Simulation summary

[r2SCAN+D3(BJ)] BeZnSe2 [I-42d] (remark: doubtful: it includes the strain energy of another functional's geometry): total-energy difference E − E_Pmn21 = -10.05 meV atom⁻¹